[DFT (LDA)] tetragonal cesium thallium chloride Cs₂TlCl₅ (I4mm, #107), -0.75% uniaxial strain parallel to [110]: directionally averaged hole effective mass (harmonic mean) = 1.577 m_0, E(ε) − E(0) = 0.086 meV/atom, uniaxial stress (+ tensile, − compressive) = -0.119 GPa
[rVV10] triclinic C₄H₅BrN₂O (P1̄, #2), at 2 GPa: directionally averaged hole effective mass (harmonic mean) = 2.451 m_0
[r²SCAN+D3(BJ)] C2H10BN (P21/c), at 3 GPa (remark: doubtful: two programs disagree under rVV10): directionally averaged hole effective mass (harmonic mean) = 2.982 m_0
[WC] rhombohedral silver lanthanum selenide AgLaSe₂ (R3̄m, #166) (remark: doubtful): directionally averaged hole effective mass (harmonic mean) = 0.511 m_0
[DFT-PBEsol] Sr4ZnO5 (I4/m) (remark: doubtful): directionally averaged hole effective mass (harmonic mean) = 1.455 m_0
[MS2] hexagonal lanthanum yttrium scandium oxide La₂YScO₆ (P6̄m2, #187): directionally averaged hole effective mass (harmonic mean) = 1.586 m_0
[DFT-PBEsol] cubic In₂Ge₂O₇ (Fd3̄m, #227), under biaxial strain of +0.75% in the (111) plane (remark: doubtful): directionally averaged hole effective mass (harmonic mean) = 1.827 m_0
[DFT-PBEsol] GaCuS2 (R-3m): directionally averaged hole effective mass (harmonic mean) = 0.606 m_0; vs expt.: GaCuS2 (phase not stated): hole mass = 0.69 m_e (average)
[r²SCAN+D3(BJ)] triclinic C₈H₆BrN₃O₂ (P1̄, #2): directionally averaged hole effective mass (harmonic mean) = 2.564 m_0
[DFT (r2SCAN)] orthorhombic PbZn₃Se₃Te (Imm2, #44) (remark: doubtful): directionally averaged hole effective mass (harmonic mean) = 0.657 m_0
[TASK] LiNbO3-type ZnGeO₃, at 3 GPa: directionally averaged hole effective mass (harmonic mean) = 2.074 m_0
[DFT-PBEsol] monoclinic potassium rubidium silver bromide KRb₅Ag₂Br₄ (C2/m, #12), -2.25% uniaxial strain parallel to [100] (remark: doubtful): directionally averaged hole effective mass (harmonic mean) = 1.421 m_0
[PBEsol+D3] trigonal CsLiGeF₆ (P312, #149) (remark: doubtful): directionally averaged hole effective mass (harmonic mean) = 2.872 m_0
[DFT-PBEsol] tetragonal Cu₂InBS₄ (I4̄, #82) (remark: doubtful): directionally averaged hole effective mass (harmonic mean) = 0.443 m_0
[mBEEF] rhombohedral silver manganese tungsten oxide Ag₂MnWO₆ (R3, #146): directionally averaged hole effective mass (harmonic mean) = 1.960 m_0, largest on-site spin moment = 2.814 μB, median of the energy distribution of optical transitions = 4.358 eV
[revTPSS] monoclinic Ca₄SnGeS₆ (C2/m, #12): directionally averaged hole effective mass (harmonic mean) = 0.386 m_0
[DFT (r2SCAN)] B1 RbF, +1% uniaxial strain parallel to [001] (remark: doubtful): directionally averaged hole effective mass (harmonic mean) = 2.813 m_0
[DFT-PBEsol] trigonal magnesium beryllium cadmium selenide Mg₂BeCd₃Se₆ (P3m1, #156): directionally averaged hole effective mass (harmonic mean) = 0.315 m_0
[SCAN] triclinic indium tin sulfide In₂SnS₅ (P1, #1): directionally averaged hole effective mass (harmonic mean) = 0.929 m_0
[DFT-PBEsol] monoclinic Ga₂Al₃AsSb₄ (Cm, #8), -1% uniaxial strain parallel to [010]: directionally averaged hole effective mass (harmonic mean) = 0.107 m_0, E(ε) − E(0) = 0.748 meV/atom, uniaxial stress (+ tensile, − compressive) = -0.837 GPa
[PBEsol+D3(BJ)] rhombohedral Sr₂TeI₂ (R3̄m, #166): directionally averaged hole effective mass (harmonic mean) = 0.520 m_0, GH = 11.17 GPa, E_VRH = 28.60 GPa, elastic stiffness c11 = 40.34 GPa, elastic stiffness c12 = 11.96 GPa
[DFT (LDA)] monoclinic C₃H₄I₂O₂ (P2₁/c, #14), at 1.5 GPa: directionally averaged hole effective mass (harmonic mean) = 1.739 m_0
[DFT (LDA)] ScInN2 (Cm) (remark: doubtful): directionally averaged hole effective mass (harmonic mean) = 0.507 m_0
[SCAN] GaAl2B2As5 (R3m): directionally averaged hole effective mass (harmonic mean) = 0.194 m_0